C16H14IN3S2 (P1) was studied in HSE06+D3(BJ) (remark: doubtful), where its hole mass (harmonic mean over directions) equals 8.172 m_e. thorium zirconium titanium oxide (ThZrTiO$_6$) (Cm, #8) (-1.6% uniaxial strain along [100]) was studied in r2SCAN+rVV10, where its hole mass (harmonic mean over directions) equals 1.542 m_e, its energy relative to the unstrained cell equals 1.620 meV/atom and its uniaxial stress, positive in tension equals -2.322 GPa. Within PBEsol, ZnAl$_2$O$_4$ spinel (+2.4% biaxial strain in the (111) plane) is found to have a hole mass (harmonic mean over directions) of 0.844 m_e, an energy relative to the unstrained cell of 13.81 meV/atom and a mean in-plane stress, positive in tension of 9.595 GPa. Within optB88-vdW, C$_8$H$_{10}$N$_2$ (P2$_1$/c, #14) is found to have a hole mass (harmonic mean over directions) of 1.727 m_e. TlCu2InCl6 (R-3) was studied in PBEsol (remark: doubtful), where its hole mass (harmonic mean over directions) equals 4.163 m_e. calcite-type AlBO$_3$ was studied in PBEsol, where its hole mass (harmonic mean over directions) equals 1.253 m_e. Within PBEsol, TiGeO$_4$ (P-4m2, #115) (remark: doubtful) is found to have a hole mass (harmonic mean over directions) of 1.715 m_e. Within LDA, fcc Ar (Fm-3m) (at 2 GPa) (remark: doubtful) is found to have a hole mass (harmonic mean over directions) of 1.454 m_e. BaSrAl4Se4Te4 (C222) was studied in PBEsol, where its hole mass (harmonic mean over directions) equals 0.625 m_e and its median energy of the optical transitions equals 4.847 eV. Within PBEsol, magnesium scandium aluminum oxide (Mg$_4$ScAlO$_7$) (P6$_3$/mmc, #194) is found to have a hole mass (harmonic mean over directions) of 1.290 m_e. Within PBEsol, calcium tin fluoride (Ca$_3$SnF$_2$) (Cmcm, #63) (at 0.5 GPa) (remark: doubtful) is found to have a hole mass (harmonic mean over directions) of 0.980 m_e. SiTe$_2$ (P2$_1$/c, #14) was studied in PBEsol (remark: doubtful: it relaxed to a cell whose proportions differ from the given one's by over 8%), where its hole mass (harmonic mean over directions) equals 0.295 m_e. Within LDA, GdGaO3 (Pm-3m) is found to have a hole mass (harmonic mean over directions) of 0.827 m_e and a largest spin moment on one atom of 6.874 μB. H$_2$Ca$_2$O$_3$ (P-3m1, #164) (-1.6% uniaxial strain along [11-20]) was studied in HLE17 (remark: doubtful), where its hole mass (harmonic mean over directions) equals 2.007 m_e. Within PBEsol, Pb$_4$S$_3$Te (C2/m, #12) (-0.75% uniaxial strain along [100]) (remark: doubtful: the gap is so narrow that the bands may be inverted) is found to have a hole mass (harmonic mean over directions) of 0.115 m_e. Within PBEsol, Pb2Zn2S3Te (R3m) (on the lattice of Pb2Cd2S3Te) is found to have a hole mass (harmonic mean over directions) of 1.308 m_e. copper vanadium oxide (CuV$_2$O$_6$) (P-1, #2) (+2% uniaxial strain along [001], other dimensions held) was studied in HSE06 (remark: doubtful), where its hole mass (harmonic mean over directions) equals 2.489 m_e. Within r²SCAN, thoreaulite (Ta$_2$SnO$_6$) (-4.5% biaxial strain in the (010) plane, other dimensions held) is found to have a hole mass (harmonic mean over directions) of 0.913 m_e and a mean in-plane stress, positive in tension of -14.99 GPa. C$_7$H$_8$S (P2$_1$, #4) (+2.4% biaxial strain in the (010) plane) was studied in LDA, where its hole mass (harmonic mean over directions) equals 5.082 m_e. Within PBEsol, mercury magnesium sulfide (HgMg$_4$S$_5$) (I-4, #82) (+3% uniaxial strain along [110]) is found to have a hole mass (harmonic mean over directions) of 0.637 m_e, an energy relative to the unstrained cell of 2.515 meV/atom and a uniaxial stress, positive in tension of 1.218 GPa. Within rev-vdW-DF2, cadmium lead fluoride (CdPbF$_6$) (R-3, #148) (remark: doubtful) is found to have a hole mass (harmonic mean over directions) of 7.508 m_e. Within r2SCAN+rVV10, Sn8TeO7 (Cm) is found to have a hole mass (harmonic mean over directions) of 0.817 m_e. KAu2P (I-42d) (+1.5% biaxial strain in the (001) plane, other dimensions held) was studied in PBEsol, where its hole mass (harmonic mean over directions) equals 0.193 m_e, its energy relative to the unstrained cell equals 2.080 meV/atom and its mean in-plane stress, positive in tension equals 0.751 GPa. C$_{22}$H$_{24}$S$_2$ (P-1, #2) (at 2 GPa) was studied in optB88-vdW (remark: doubtful), where its hole mass (harmonic mean over directions) equals 2.455 m_e. C$_8$H$_8$OS$_2$ (P-1, #2) (+0.5% biaxial strain in the (001) plane) was studied in r2SCAN+D3(BJ)-ATM, where its hole mass (harmonic mean over directions) equals 4.438 m_e, its energy relative to the unstrained cell equals 0.008 meV/atom and its mean in-plane stress, positive in tension equals 0.161 GPa. Within rev-vdW-DF2, As$_2$SSe$_2$ (C2/m, #12) (at 1 GPa) is found to have a hole mass (harmonic mean over directions) of 0.387 m_e and a median energy of the optical transitions of 2.341 eV. barium strontium calcium oxide (Ba$_3$Sr$_2$CaO$_6$) (C2, #5) was studied in PBEsol, where its hole mass (harmonic mean over directions) equals 2.155 m_e. C$_{16}$H$_{10}$HgN$_4$S$_4$ (C2, #5) was studied in rVV10 (remark: doubtful: the cell isn't fully relaxed), where its hole mass (harmonic mean over directions) equals 7.861 m_e. aluminum gallium telluride (AlGaTe$_2$) (Cm, #8) was studied in rVV10, where its hole mass (harmonic mean over directions) equals 0.169 m_e. Within r2SCAN+rVV10, Ge$_3$Cl$_2$Br$_4$ (P-3m1, #164) (remark: doubtful) is found to have a hole mass (harmonic mean over directions) of 3.429 m_e. Within PBEsol, lead aluminum bismuth oxide (Pb$_2$AlBiO$_6$) (I4/m, #87) is found to have a hole mass (harmonic mean over directions) of 0.783 m_e. Within LDA, HfSiO$_4$ (Cmmm, #65) is found to have a hole mass (harmonic mean over directions) of 1.625 m_e.